Computed values

* platinum impurity at the CSL Σ7 (21-30)[0001] symmetric tilt boundary in close-packed hexagonal ruthenium, area per solute atom of 0.61 nm²: GGA-PBEsol (remark: only its sign in r2SCAN was checked against measurements; the host has moments that may be an artifact) Rice-Wang embrittlement energy per solute atom, signed negative for embrittlers and positive for cohesion enhancers, solute at its lowest-energy site on either fracture surface -0.49 eV
* a-InGaO (In:Ga = 2:1), O atom (bonded to 3 In and 1 Ga; 3.28 Å from the defect) at an O vacancy with one H 2.6 Å away (charge -1; as H on metal; the missing O was bonded to 2 In and 1 Ga; the metals nearest to the vacant site are In at 1.4 Å, In at 1.9 Å, Ga at 2.2 Å, In at 3.4 Å and In at 3.4 Å): r²SCAN (remark: such values missed their lab check; a learned potential made the glass; metals trap two of the electrons, and in HSE06 such forms are almost never as stable as charge +1) ¹⁷O quadrupole coupling constant (C_Q) 2.54 MHz, electric field gradient asymmetry parameter 0.80
* La2Si2O7 (amorphous), reaction Si-O + NH3 → Si-NH2 + H-O of one molecule with one Si-O bond, single site picked for low TS energy, d(Si–O) = 1.62 Å, attacked Si coordination 4 O, leaving O coordination 1 Si + 2 La, angles to the bond at that O = 85°, 125°: transition-state theory on r2SCAN+rVV10 (remark: not checked against measurements; a learned potential made the glass; other bonds change too; may be several orders of magnitude too high; the search is unsure in glasses with a metal; the highest of 3 saddles; a higher saddle may lie on the way; no tunnelling or back reaction) lg r at 25 °C (reaction frequency r per bond in s⁻¹, gas uptake equilibrated at 1 bar) -12.5
* wurtzite GaN (P63mc), Al_Ga-F_N, charge +1, spin 1/2, about Cs symmetry, nucleus: Ga with 4 N at 1.94 to 1.95 Å, 3.13 Å from the atom with the most spin, mean of 2 alike: r2SCAN on HSE06 geometries (remark: this charge is never the stable one; the isotropic part lacks core polarization; in a test radical the isotropic part was over 25% off the all-electron value) A_iso(⁶⁹Ga) 61.2 MHz, ⁶⁹Ga anisotropic hyperfine parameter b (A∥ = a + 2b) 2.68 MHz